{"formula": "product-side complex in the gas-phase protolytic ligand exchange Pt(NH2)3F3 + NH3 → Pt(NH2)4F2 + HF", "case": "total electron spin 0", "xc": "ωB97X-D3(BJ)", "remark": "spin-contaminated", "distance between the H and F atoms that become bonded in the reaction [angstrom]": 0.99, "Mayer bond order for the hydrogen–fluorine bond established in the course of the reaction": 0.79}
{"formula": "transition state for conversion of Zr(OH)F3 and H2O into Zr(OH)2F2 and HF by homogeneous vapor-phase protonolysis", "case": "on the singlet potential energy surface", "xc": "ωB97X-D3(BJ)", "d(H–F) of the forming bond [angstrom]": 1.08, "Mayer bond order of the developing hydrogen–fluorine bond": 0.59}
{"formula": "encounter complex in the gas-phase protolytic reaction of RuOF4 with CH3OH yielding RuO(CH3O)F3 and HF", "case": "total electron spin 0", "xc": "ωB97X-D3(BJ)", "distance between the H and F atoms that become bonded in the reaction [angstrom]": 2.23, "Mayer bond order for the hydrogen–fluorine bond established in the course of the reaction": 0.00}
{"formula": "addition RuO4(g) + HF(g) → RuO3(OH)F(g)", "xc": "ωB97X-D3(BJ)", "remark": "a species has a lower, rearranged form", "r(H···F) in the product (cleaved bond) [angstrom]": 1.86, "Mayer bond index for the cleaved H-F bond in the product": 0.03, "length of the newly formed Ru–F bond in the product [angstrom]": 1.95, "Mayer bond order between the newly bonded Ru and F atoms in the product": 0.70, "length of the newly formed H–O bond in the product [angstrom]": 0.98, "Mayer bond order between the newly bonded H and O atoms in the product": 0.93}
{"formula": "transition state for the protolysis reaction TiF4 + CH3C(O)OH → Ti(CH3C(O)O)F3 + HF in the gas phase", "case": "on the singlet potential energy surface", "xc": "ωB97X-D3(BJ)", "d(H–F) of the forming bond [angstrom]": 0.97, "Mayer bond order of the developing hydrogen–fluorine bond": 0.82}
{"formula": "encounter complex in the gas-phase silyl-transfer reaction between InF3 and SiH2Cl2 yielding In(SiHCl2)F2 and HF", "case": "total electron spin 0", "xc": "ωB97X-D3(BJ)", "distance between the H and F atoms that become bonded in the reaction [angstrom]": 2.46, "Mayer bond order for the hydrogen–fluorine bond established in the course of the reaction": 0.00}
{"formula": "the reactant complex of the gas-phase protolysis RuF5 + H2O2 → Ru(OOH)F4 + HF", "case": "quartet", "xc": "ωB97X-D3(BJ)", "distance between the H and F atoms that become bonded in the reaction [angstrom]": 1.07, "Mayer bond order for the hydrogen–fluorine bond established in the course of the reaction": 0.63}
{"formula": "transition state for conversion of Nb(NH2)F4 and NH3 into Nb(NH2)2F3 and HF by homogeneous vapor-phase protonolysis", "case": "on the singlet potential energy surface", "xc": "ωB97X-D3(BJ)", "d(H–F) of the forming bond [angstrom]": 0.96, "Mayer bond order of the developing hydrogen–fluorine bond": 0.87}
{"formula": "product-side complex in the gas-phase protolytic ligand exchange Rh(NH2)2F4 + NH3 → Rh(NH2)3F3 + HF", "case": "quartet electronic state", "xc": "ωB97X-D3(BJ)", "distance between the H and F atoms that become bonded in the reaction [angstrom]": 0.99, "Mayer bond order for the hydrogen–fluorine bond established in the course of the reaction": 0.79}
{"formula": "transition state for conversion of RuO(NH2)2F2 and NH3 into RuO(NH2)3F and HF by homogeneous vapor-phase protonolysis", "case": "on the singlet potential energy surface", "xc": "ωB97X-V", "d(H–F) of the forming bond [angstrom]": 1.24, "Mayer bond order of the developing hydrogen–fluorine bond": 0.40}
{"formula": "activated complex in the gas-phase addition reaction between WO2Cl2 and HF that gives WO(OH)Cl2F", "case": "on the singlet potential energy surface", "xc": "ωB97X-D3(BJ)", "H-F distance (breaking bond) [angstrom]": 1.23, "Mayer bond order of the breaking H–F bond": 0.39, "d(W–F) of the forming bond [angstrom]": 2.22, "Mayer bond order of the developing tungsten–fluorine bond": 0.40, "d(H–O) of the forming bond [angstrom]": 1.17, "Mayer bond order of the developing hydrogen–oxygen bond": 0.52}
{"formula": "the transition state of the gas-phase protolysis RuOF4 + (CH3)3CNH2 → RuO((CH3)3CNH)F3 + HF", "case": "singlet path", "xc": "ωB97X-D3(BJ)", "d(H–F) of the forming bond [angstrom]": 1.14, "Mayer bond order of the developing hydrogen–fluorine bond": 0.53}